First-principles data

At the r²SCAN level, a (0001)-oriented Mo<sub>4</sub>V<sub>3</sub>Pd<sub>4</sub>N<sub>5</sub> surface in P-6m2, no. 187 shows a specific surface energy of 1.6 J/m2.
At the r²SCAN level, a (110)-oriented OsLa<sub>2</sub>C surface in P4/mbm, no. 127 shows a specific surface energy of 0.8 J/m2.
At the GGA-PBEsol level, a (100)-oriented Cu<sub>2</sub>SeS surface in I-42d, no. 122 shows a specific surface energy of 0.4 J/m2.
According to GGA-PBEsol, a (105)-oriented Ni<sub>2</sub>SrGe<sub>2</sub> surface in I4/mmm, no. 139 (no spin) has a specific surface energy of 1.1 J/m2.